pristine (100)-oriented Si0.5Ge0.5 surface with p(2×2)-ordered asymmetric dimers, recoil ejection of Si from the surface, kick along the outward normal to the Si atom, which has 3 Si-Ge and 1 Si-Si bonds to the surface and lies 1.55 Å below the highest atom, 1.22 nm² cell at 0 K, one trajectory after a recoil of 9.686 eV | r2SCAN molecular dynamics | greatest force pulling the Si back 3.80 eV/Å | rise of the Si at the greatest force 0.80 Å | angle of its flight from the normal (as the Si comes clear) 42 degrees | kinetic energy of its lateral motion (as the Si comes clear) 0.40 eV | kinetic energy of the slab (as the Si comes clear) 0.63 eV | largest displacement in the slab (as the Si comes clear) 1.02 Å